## Ba2Te3 (I41/amd)
r²SCAN+rVV10 results
states at Fermi level with spin-orbit coupling: 0.63 per eV per atom

## Sc3Bi2Sb (Immm)
r²SCAN+rVV10 results
states at Fermi level with spin-orbit coupling: 0.17 per eV per atom

## La₂ScIr₃Ge₄ (P4̄m2)
r2SCAN results
states at Fermi level with spin-orbit coupling: 0.58 per eV per atom

## Na5Au3 (I4/mcm)
r2SCAN results
states at Fermi level with spin-orbit coupling: 0.30 per eV per atom